Simulation summary

At the rev-vdW-DF2 level, the reaction Ni(tmeda)Cl* → NiCl* + tmeda* on Al/Ni-terminated NiAl(110) (tmeda: tetramethylethylenediamine) (remark: this method missed its lab check) shows an activation barrier from the adsorbed reactant of 0.62 eV.
At the optB88-vdW//rev-vdW-DF2 level, the Ru(10-15) surface reaction cyclo[CH(O)CH2CH2CHCHCH]* → 1,3-cyclohexadiene* + O* (chd: 1,3-cyclohexadiene) (remark: the same calculation in rev-vdW-DF2 missed its lab check) shows an activation barrier from the adsorbed reactant of 0.35 eV.
According to optB88-vdW//rev-vdW-DF2, *SiCl3N(C(CH3)(NCH3))(CH3) dissociation to *Me-amd + *SiCl3 on the Si termination of IrSi(011) (unit cell with b < a < c) (Me-amd: N,N'-dimethylacetamidinate) (remark: the same calculation in rev-vdW-DF2 missed its lab check; a lower, chelated state may have been missed; only an estimate, as no saddle converged) has an activation barrier from the adsorbed reactant of 0.61 eV.
According to RPBE//rev-vdW-DF2, the bond-breaking step that turns adsorbed AlH(CH3)I into adsorbed Al(CH3)I plus hydrogen adatom on Al/Sc-terminated Al3Sc(111) has an activation barrier from the adsorbed reactant of 0.02 eV and an energy of the transition state relative to the gas-phase reactant of -1.10 eV.
At the rev-vdW-DF2 level, SiCl2N(CH3)2* decomposition to N(CH3)2* + SiCl2* on an Si-terminated MnP-type RhSi(011) slab with axes labelled so that b < a < c (remark: this method missed its lab check) shows an activation barrier from the adsorbed reactant of 0.41 eV.
At the RPBE//rev-vdW-DF2 level, the reaction SiH2CH2CHCH2* → CH2CHCH2* + SiH2* on Ni/Si-terminated NiSi(111) shows an activation barrier from the adsorbed reactant of 1.03 eV.
According to optB88-vdW//rev-vdW-DF2, the reaction Mo(N(CH3)2)4* → Mo(N(CH3)2)3* + N(CH3)2* on Mo(110) precovered with 1.7 N(CH3)2 per nm² (1.75 nm² cell) (remark: the same calculation in rev-vdW-DF2 missed its lab check on clean surfaces' barriers) has an activation barrier from the adsorbed reactant of 0.06 eV, an energy of the transition state relative to the gas-phase reactant of -3.63 eV and an energy of the transition state less that on the clean surface, both relative to the gas of 0.31 eV.
According to RPBE//rev-vdW-DF2, PO* → O* + P* on Ir(111) has an activation barrier from the adsorbed reactant of 1.74 eV.